DFT results

oxygen-vacancy–fluorine complex near the interface of an amorphous HfO2 film on amorphous Al2O3, a-Al2O3 side of interface 1, d = 0.1 Å | HISS (remark: one site in one model; shallow levels aren't counted) | stable charge across the gap of amorphous HfO2: 1 e
a regular O atom (as a self-trapping site) near the interface of amorphous HfO2 on amorphous SiO2, 0.3 Å into the amorphous HfO2 from interface 1, at a site bonded to 1 Hf + 1 Si | HSE06 hybrid DFT (remark: one site in one model; shallow levels aren't counted) | stable charge across the gap of amorphous HfO2: 0.00 e